PBEsol predicts that Mg<sub>2</sub>CdZn<sub>3</sub>O<sub>6</sub> (space group #156) ((11-20) plane strained biaxially by +2.4%) has a m<sub>e</sub>* of 0.22 m_e. PBE predicts that Sr<sub>3</sub>Ti<sub>2</sub>SnO<sub>9</sub> (space group #123) (uniaxial [001] strain of -2.4%) has a m<sub>e</sub>* of 0.62 m_e. PBEsol predicts that ordered In₀.₅Ga₀.₅AlO₃ (space group R3) (uniaxial [11-20] strain of +3%) has a m<sub>e</sub>* of 0.30 m_e. GFN1-xTB (tight binding) gives SnSi5C6 (space group P3m1) a m<sub>e</sub>* of 0.83 m_e.